Q: What does PBEsol+DMFT give for Ti6Mo2Al3Co (Cmmm)?
A: The calculated bandgap is 0.00 eV.

Q: What does HSE06 give for the N_O defect in Ag2NiO2 (R-3m) (25% N doping)?
A: The net μ_spin per cell is 0.950 μB and the maximum local spin moment is 1.080 μB.

Q: What does r2SCAN give for the (110) surface of Cu2HgSiS2Se2 (Fmm2) (8.3 Å film)?
A: The electron affinity is 5.58 eV.

Task: estimate the r2SCAN+SOC result for the (100) facet of CaCu9Cd2 (P4/mbm) (8.3 Å thick).
Answer: E_vac − E_F 4.42 eV

Task: estimate the HSE06 result for a (11-20) film of Rb2K2BeAs2 (about 8 Å thick (on the ordered crystal's own axes), with Mg for the outermost Be).
Answer: electron affinity 2.39 eV

Task: estimate the PET-MAD-S 1.6 (machine-learned potential) result for Hf6GaSb2 (P-62m).
Answer: isotropic shear modulus μ (Hill approximation) 52.83 GPa, Young's modulus E in the Hill approximation 137.4 GPa, second-order elastic constant C11 191.5 GPa, second-order elastic constant C12 86.16 GPa, second-order elastic constant C13 86.03 GPa and second-order elastic constant C33 145.4 GPa

Task: estimate the LDA result for Sc3SiTe2 (C2/m) (remark: doubtful: it includes the strain energy of another functional's geometry).
Answer: ΔH_f -1.12 eV atom⁻¹

Task: estimate the LDA result for the Ru_Si defect in Ba3SiO5 (tribarium silicate) (I4/mcm) (1 in every 4 substituted) (remark: doubtful: it includes the strain energy of another functional's geometry).
Answer: substitution energy E_sub 8.53 eV